Calculated properties

formula & space group & case & theory & remark & result \\
\hline
clean (100)-oriented TiN surface & - & reaction RuCp2 → C10H9Ru* + H* (by C-H scission, on the surface's metal atoms; RuCp2 = bis(cyclopentadienyl)ruthenium) at a full inhibitor layer of bis(dimethylamino)dimethylsilane (bound by SiMe2(NMe2)2 → SiC4H12N* + C2H6N*; 1.1 per nm²), cell footprint 1.78 nm² & optB88-vdW//r²SCAN+rVV10 & not checked against measurements & TS energy relative to separated reactants 1.16 eV; shift of the transition-state energy by the inhibitor, inhibited less uninhibited surface, each at its best site 0.49 eV; reaction energy with the products still adsorbed, referenced to the separated reactants 0.24 eV \\
α-quartz O₂Si & P3₂21 & Ge replacing Si complexed with B replacing Si (Ge_Si–B_Si), charge +1, spin 1, about C1 symmetry, nucleus: O with 2 Si at 1.59 to 1.63 Å, 2.6 Å from the atom with the most spin & PBEsol on HSE06 geometries & HSE06, which gave the structure, may spread the hole too far & isotropic part of the ¹⁷O hyperfine tensor -1.18 MHz; b(¹⁷O) in A∥ = a + 2b -5.81 MHz; CQ(¹⁷O) -5.02 MHz; atomic spin population (Voronoi partitioning) 0.070 electrons \\
pristine Cu(111) & - & Si atom (in SiH3; bonded to 3 H, and to 3 Cu of the surface; one of 2 alike) of reacted Si2H6 (split into 2 × SiH3 (on Cu)), coverage = 1.14/nm2 & r²SCAN+rVV10 & other products may be lower & minimum bond distance r_min(Si–H) 1.49 angstrom; longest Si–H bond length 1.58 angstrom; smallest r(Si–Cu) to a substrate atom 2.36 angstrom; largest Si(adsorbate)–Cu(surface) bond distance 2.53 angstrom; vertical position with respect to the top non-H surface atom prior to adsorption 2.0 angstrom \\
monoclinic (P21/c) Hf0.5Zr0.5O2 with Al on 12.5% of the cation sites and W on 6.25% of the cation sites & - & stress-free, one quasi-random Hf13Zr13Al4W2O64 cell & r²SCAN+rVV10 & not checked against measurements & arithmetic mean of the Voigt and Reuss bulk moduli 204 GPa; shear modulus (Voigt–Reuss–Hill average) 83 GPa \\
gaseous Nb(NtBu)Br2 & - & name: dibromo(tert-butylimido)niobium & ωB97X-D3(BJ) & - & Hirshfeld partial charge on niobium 0.61 e; Hirshfeld charge on the NtBu ligand -0.17 e; Hirshfeld charge q(Br) per atom -0.22 e; Hirshfeld spin on Nb 1.00; Hirshfeld spin on the t-butylimido ligand -0.03; Hirshfeld Nα − Nβ for each Br atom 0.01 \\
amorphous InGaZnO4 of low density (5.53 g/cm³) & - & In atom (neighbours O at 2.05, 2.07, 2.18, 2.19 and 2.23 Å; nearest metal In at 3.14 Å; 2.35 Å from the defect) at an O vacancy (charge +2; the missing O was bonded to 3 In; nearest metals In at 2.3 Å, In at 2.4 Å, In at 3.0 Å, Ga at 3.5 Å and In at 3.6 Å) & LAK ΔSCF on r²SCAN geometries & not checked against measurements; a learned potential made the glass; includes a lasting rearrangement of the glass; without the cell's charged background, about 0.2 eV higher per unit of positive charge & In 3d XPS binding energy shift vs. the mean over In atoms in the defect-free film 0.09 eV \\
diamond-cubic Ge & Fd-3m & interstitial F complexed with a vacancy (Fᵢ–V_Ge), M_tot = 2 μ_B at q = -1, M_tot = 1 μ_B at q = -2 & HISS & the spin is unsure & offset ΔQ of the potential energy curve minima for charge states -1 and -2 5.97 amu^½ Å; largest atom displacement on changing charge state, -1/-2 0.76 angstrom \\
surface reaction SiHOH_ads → SiOH_ads + H_ads on single-crystal Mo(321) & - & - & harmonic transition-state theory on RPBE//rev-vdW-DF2 & - & base-10 logarithm of the forward reaction rate constant in s⁻¹ at 200 °C 13.0; base-10 logarithm of the forward reaction rate constant in s⁻¹ at 300 °C 13.1; base-10 logarithm of the forward reaction rate constant in s⁻¹ at 400 °C 13.1; lg(k_rev/s⁻¹) at 300 °C, site-normalised, unit coverages 10.1 \\
unsupported 2-cation-layer ZrO₂ (111) slab cleaved from the centrosymmetric orthorhombic Pbcn phase & - & orientation given in the axes of a 5.0 × 5.6 × 5.2 Å cell, both faces clean & one-shot HSE06 on r²SCAN+rVV10 orbitals and geometries & not checked against measurements; the Pbcn crystal isn't quite a minimum; it may have no barrier to the lower form; only metastable; the k-mesh can miss a band edge & Eea relative to the bulk conduction-band edge (mean of both sides) 1.65 eV \\
reaction SiHBr2* → SiHBr* + Br* on Si-terminated ZrSi2(021) (axes c < a < b) & - & - & harmonic transition-state theory on r²SCAN+rVV10//rev-vdW-DF2 & the same calculation in rev-vdW-DF2 missed its lab check on barriers & base-10 logarithm of the forward reaction rate constant in s⁻¹ at 200 °C 7.6; base-10 logarithm of the forward reaction rate constant in s⁻¹ at 300 °C 8.5; base-10 logarithm of the forward reaction rate constant in s⁻¹ at 400 °C 9.1; lg(k_rev/s⁻¹) at 300 °C, site-normalised, unit coverages 0.8 \\
reaction intermediate of NbBr₅ + AlH₃ → NbHBr₄ + AlH₂Br (ligand exchange, gas phase) & - & total spin 0, having both the existing and the new bonds & ωB97X-D3(BJ) & - & relative entropy at 298 K and 1 bar (vs. separated reactants) -147.7 J/(mol K); r_Nb–Al (extra reactant–reactant bond) 3.11 angstrom; order of the additional niobium-aluminum bond between the two reacting species from Mayer analysis 0.24; sum of Hirshfeld atomic charges Σq over the fragment from reactant 1 0.11 e \\
theta-Al₂O₃ & C2/m & N replacing O (N_O), charge +2, spin 1/2, on the O site with 3 Al at a mean 1.83 Å, about C1 symmetry, nucleus: O with 1 N at 1.38 Å and 2 Al at 1.85 to 2.24 Å, 1.38 Å from the atom with the most spin & DD-PBE0 on HSE06 geometries & - & isotropic part of the ¹⁷O hyperfine tensor -26.2 MHz; b(¹⁷O) in A∥ = a + 2b -35.4 MHz; CQ(¹⁷O) -11.9 MHz; atomic spin population (Voronoi partitioning) 0.185 electrons \\